Calculated properties

1. Sc2MnGeC [P4/mmm]: r²SCAN real permittivity ε′ at 633 nm 3.6, imaginary dielectric function ε_2(633 nm) 14
2. Sr2YPtO6 [Fm-3m]: r²SCAN real permittivity ε′ at 633 nm 3.7, imaginary dielectric function ε_2(633 nm) 1.3
3. BaCaPd2Zn2 [P-3m1]: r²SCAN real permittivity ε′ at 633 nm -7.7, imaginary dielectric function ε_2(633 nm) 15
4. MnRhCuGa [F-43m]: r²SCAN real permittivity ε′ at 633 nm 2.1, imaginary dielectric function ε_2(633 nm) 17